Computed values

Q: What does r²SCAN+rVV10 on rev-vdW-DF2 geometries give for an ordered monolayer of the alkene C8H3F5 (Si-H* + R-CH=CH2 → Si-CH2CH2R*, R = pentafluorophenyl) on Si(111) with every atop Si site capped by one H atom (3.13 molecules per square nanometre, with 2 in the computational cell) (remark: this kind of calculation missed its lab check; such changes were mostly too negative)?
A: The change in work function on coating (the step in the vacuum level, with no band bending) is 0.91 eV.

Q: What does PBEsol ΔSCF on r²SCAN+rVV10 geometries give for a C atom (bonded to 3 C and Sc; one of 2 alike) of intact adsorbed Sc(MeCp)3 on α-cristobalite SiO2(101) with 4.9 Q³ silanols/nm² (adsorbate coverage of 0.61 per nm²) (remark: not checked against measurements; partly dissociated, with a bond stretched by over 18%)?
A: The core-level C 1s binding-energy shift (relative to C bonded to 3 C and Sc in gaseous Sc(MeCp)3) is -0.33 eV.

Task: estimate the r²SCAN+rVV10 result for one Zn atom on free-standing monolayer 1H-MoTe2 with O in place of one Te of the upper face (where it lands from above) (remark: this method missed its lab check).
Answer: height above the sheet's mid-plane 3.32 Å

Task: estimate the r²SCAN + T-matrix and Boltzmann transport result for an Y substitutional on In in wurtzite InN (space group P63mc) (defect charge q = 0, n_def = 1 × 10^20 cm^-3, orientation-averaged) (remark: this method missed its lab check).
Answer: reduction of the lattice thermal conductivity at 300 K 26 % and added thermal resistivity at 300 K 3.0 m K/kW

Q: What does rev-vdW-DF2 give for MoOCl4(ads) → MoCl4(ads) + O(ads) on Si-terminated tetragonal MoSi2(112), CH3-precovered at 6.5 nm⁻² (1.24 nm² surface supercell) (remark: this method missed its lab check on clean surfaces' barriers; the surface itself rearranges; the layer rearranges into a higher form than its reference, and a lower one may exist; an adsorbed state may be short-lived; the layer has a lower arrangement that the search missed; the saddle has no imaginary mode on a rigid slab; may include a further rebuilding of the surface)?
A: The activation barrier from the adsorbed reactant is 1.56 eV.

Task: estimate the LAK on r²SCAN geometries result for an O atom (bonded to 4 In at 2.15 to 2.33 Å) in amorphous indium-gallium oxide (3:1 In:Ga) (pristine structure from quench run 7) (remark: such values missed their lab check; a learned potential made the glass; the sign means little, as η is near 1).
Answer: quadrupole coupling C_Q of ¹⁷O 1.57 MHz

Task: estimate the ωB97M-V/C-PCM//B3LYP-D4 result for the wet-etch step in which aqueous OH⁻ breaks the Si-N bond of the SiCN cluster model SiF3-NHSi(CH3)3 (3 extra explicit H2O, [etchant] = 1 M, associative pathway) (remark: this method missed its lab check).
Answer: Gibbs energy of the reactant complex relative to the separated reactants (25 °C) 26.1 kJ/mol, Gibbs energy of the first transition state relative to the separated reactants (Si-O forms and H transfer, 25 °C) 31.0 kJ/mol, Gibbs energy of the first intermediate relative to the separated reactants (adduct, 25 °C) -64.6 kJ/mol, Gibbs energy of the second transition state relative to the separated reactants (H transfer, 25 °C) -11.5 kJ/mol, Gibbs energy of the second intermediate relative to the separated reactants (adduct, 25 °C) -22.4 kJ/mol and Gibbs energy of the third intermediate relative to the separated reactants (adduct, 25 °C) -32.2 kJ/mol

Q: What does r²SCAN on PBEsol geometries give for randomly placed Sb atoms on Ru sites in Ru (space group P63/mmc) (c = 12.0/100 per lattice site)?
A: The rough share of the projected density of states at the Fermi level (on Ru) is 98 % and the rough share of the projected density of states at the Fermi level (on Sb) is 2 %.

Q: What does rev-vdW-DF2 give for Mo(111) with subsurface interstitial H (weakest-bound H at 9.7 atoms/nm² (5/cell), most stable subsurface site at depth ≤ 2.15 Å, others still adsorbed)?
A: The largest displacement of a host atom (in the cell, from all its H atoms together) is 0.21 Å and the strain energy of the host lattice (in the cell, from all its H atoms together) is 0.48 eV.

Q: What does PBEsol on HSE06 geometries give for interstitial C in Ge-I (at the measured lattice, charge +1, spin 1/2, about C2v symmetry, nucleus: Ge with 4 Ge at 2.39 to 2.45 Å, 3.53 Å from the atom with the most spin, mean of 2 alike)?
A: The net spin on the atom (in its Voronoi cell) is 0.037 electrons.

Task: estimate the rev-vdW-DF2//r²SCAN+rVV10 result for aniline adsorbed on β-Si3N4(10-10) with 4.5 NH2 and 4.5 NH per nm² (adsorbed as the whole molecule, 0.76 per square nanometre) (remark: not checked against measurements).
Answer: adsorption energy (negative if bound) -0.79 eV

Task: estimate the DFT-PBEsol result for BeO (space group P63mc) (wurtzite structure, in shear on (10-10) along [-12-10], other stresses relaxed).
Answer: true shear stress (at 1.4% shear strain) 2.16 GPa, true shear stress (at 3.5% shear strain) 5.37 GPa, true shear stress (at 7% shear strain) 10.5 GPa, true shear stress (at 10.5% shear strain) 15.1 GPa, true shear stress (at 14% shear strain) 19.1 GPa and true shear stress (at 17.5% shear strain) 22.3 GPa

Q: What does DFT-HSE06 give for a N substitutional on O complexed with a Ge substitutional on Zr in monoclinic ZrO2 (ground-state structure at each charge state q) (remark: it may have changed its form; not checked against measurements)?
A: The change in formation energy at -2% biaxial strain in the (001) plane (charge -1, Fermi level at the valence band top) is -183 meV.

Task: estimate the r²SCAN+rVV10//rev-vdW-DF2 result for Ir(CH2CHCH2)3 adsorbed on Ir(100) (remark: the same calculation in rev-vdW-DF2 missed its lab check).
Answer: adsorption energy (negative if bound) -2.21 eV and formation energy (against Ir(s), CH4(g) and H2(g)) 9.61 eV

Task: estimate the r²SCAN on HSE06 geometries result for a substitutional Mn atom in diamond (C) (charge 0, spin 1/2, about D2d symmetry, nucleus: C with 4 C at 1.51 to 1.55 Å, 2.56 Å from the atom with the most spin, mean of 8 alike) (remark: in a test radical the isotropic part was over 25% off the all-electron value).
Answer: isotropic ¹³C hyperfine coupling a 4.76 MHz and axial ¹³C hyperfine coupling b (A∥ = a + 2b) 1.40 MHz

Q: What does DFT-r2SCAN give for the 17 O atoms (those within 4 Å of the defect) at an O vacancy holding two H (charge 0; as two H on metals; the missing O was bonded to 3 Ga; nearest metals Ga at 1.7 Å, Ga at 2.1 Å, Ga at 2.9 Å, Ga at 3.2 Å and Ga at 3.5 Å) in amorphous form of Ga2O3 (remark: not checked against measurements; a learned potential made the glass)?
A: The mean initial-state O 1s binding-energy shift (relative to the same atoms without the defect) is 0.00 eV.

Q: What does r²SCAN-D4//ωB97X-D3(BJ) give for the gas-phase dissociative ionization e⁻ + WCl4(OiPr)2 → WCl3(OiPr)2⁺ + Cl + 2 e⁻ (remark: not checked against measurements)?
A: The thermochemical threshold energy at 0 K is 9.78 eV.

Task: estimate the r²SCAN+rVV10 result for an uncharged 180° domain wall in an SnS-type monolayer of Ge2STe (Ge and S above, Ge and Te below) (started on a row with an upper metal, two walls per 10 cells) (remark: not checked against measurements; the wall may be at a saddle, and functionals differ widely).
Answer: wall energy (negative if stripes are preferred) 158.70 meV/Å, wall width (from the steepest gradient between rows) 5.8 Å and peak polar displacement between the walls as a share of the uniform layer's 1.07

Task: estimate the ωB97X-D3(BJ) result for the homogeneous gas reaction in which Pt(CH3)2(CO) oxidatively adds H2O to afford PtH(CH3)2(OH)(CO) (remark: a species has a lower, rearranged form).
Answer: Hirshfeld charge on the Pt in the product 0.43 e

Q: What does LAK on r²SCAN geometries give for F-43m SiGe containing 7.3×10²⁰ cm⁻³ of Zn_Si defects (3.12% of Si sites) (ordered alloy, neutral dopants in a periodic supercell, undoped r2SCAN lattice parameters, without SOC) (remark: not checked against measurements)?
A: The shift of the valence band edge on doping (aligned at the host's cores) is 0.292 eV, the spectral weight kept by the valence band edge is 79 %, the share of the valence band edge on Zn is 7.1 %, the shift of the conduction band edge on doping (aligned at the host's cores) is 0.085 eV, the spectral weight kept by the conduction band edge is 98 % and the share of the conduction band edge on Zn is 0.7 %.

Q: What does DFT-r2SCAN give for dissolved Sn in MoP (space group P-6m2) (chemical-potential range limited by precipitation of the pure elements or by vacancies forming spontaneously, without other compounds as competing phases) (remark: not checked against measurements)?
A: The equilibrium activation energy of diffusion as an interstitial, from its most stable site (Mo-rich) is 9.01 eV and the equilibrium activation energy of diffusion as an interstitial, from its most stable site (P-rich) is 7.59 eV.

Task: estimate the r²SCAN+rVV10 result for one N2 molecule in amorphous Na2Si2O5 network (lowest-energy interstitial site of one cell, centre 2.44 Å from the nearest pristine host atom, shortest contact with the host N···Na 2.48 Å, static configuration) (remark: a learned potential made the glass).
Answer: harmonic wavenumber of the guest with the glass held still (highest mode) 2510 cm-1, harmonic wavenumber of the guest with the glass held still (2nd highest mode) 220 cm-1, harmonic wavenumber of the guest with the glass held still (3rd highest mode) 210 cm-1, harmonic wavenumber of the guest with the glass held still (4th highest mode) 150 cm-1, harmonic wavenumber of the guest with the glass held still (5th highest mode) 150 cm-1 and harmonic wavenumber of the guest with the glass held still (6th highest mode) 90 cm-1

Task: estimate the DFT-HSE06 result for Zn-site Al near the a-Al2O3/a-InGaZn4O7 interface (3.8 Å into the amorphous InGaZn4O7 from interface 2, at a site bonded to 5 O, Fermi level at the VBM of amorphous InGaZn4O7, against fcc Al and hcp Zn) (remark: one site in one model; a hybrid's energy for a metal is a doubtful reference; not checked against measurements).
Answer: formation energy (charge +1) -6.31 eV

Q: What does DFT-HSE06 give for a Rh substitutional on In in zinc-blende InP (ground-state structure at each charge state q)?
A: The lowest principal value of the elastic dipole (positive if it expands the crystal) (charge +1, Fermi level at the valence band top) is -9.0 eV, the middle principal value of the elastic dipole (positive if it expands the crystal) (charge +1, Fermi level at the valence band top) is -8.5 eV and the highest principal value of the elastic dipole (positive if it expands the crystal) (charge +1, Fermi level at the valence band top) is -3.0 eV.